DFT results

compound, space group, system, theory, remark, result
orthorhombic Mn₅Ir, Cmmm, -, r²SCAN, -, unit-cell parameter a 3.909 angstrom; unit cell dimension b 11.16 angstrom; unit-cell parameter c 3.895 angstrom; volumetric mass density 9.128 g/cm3; mean nearest-neighbour distance 2.677 angstrom
hexagonal Ca₂NiSi₃, P-62m, -, PET-OMat-S (machine-learned potential), -, bulk modulus B 59 GPa
trigonal Mg₄Hg₂STe₅, P3m1, -, r²SCAN, -, V/N 25.9 Å³ per atom
YTiTaO6, P-31c, -, LDA, -, V/N 12.0 Å³ per atom
tetragonal carbon dioxide, P4₂/mnm, pressure: 6 GPa, r2SCAN-L, -, computed minimum direct band gap 7.351 eV
monoclinic TaNbCN, C2/m, -, MACE-MPA-0 (machine-learned potential), -, formation energy per atom -0.81 eV atom⁻¹
cubic KZnCl₃, Pm-3m, -, r²SCAN, -, formation energy per atom -1.69 eV atom⁻¹
tetragonal Ag₄WO₅, I4/m, -, r²SCAN, -, V/N 13.8 Å³ per atom
Ta4Ru2NiAl9, P4mm, -, PBEsol, -, density of states within about 0.4 eV of the Fermi energy 0.680 states/eV per atom; Voigt–Reuss–Hill shear modulus 65.46 GPa; Young's modulus E in the Hill approximation 173.4 GPa; C11 231.4 GPa; C12 132.7 GPa; C13 138.6 GPa
orthorhombic ScCuAlSn, Pmmm, -, PBEsol, -, bulk modulus B 94 GPa
BeIn2SiN4, I-42m, -, mBJ, doubtful, hole eff. mass (directional harmonic avg.) 0.573 m0
orthorhombic BaCo₂Si, Pmmn, -, BLYP, -, net spin moment 0.56 μ_B/atom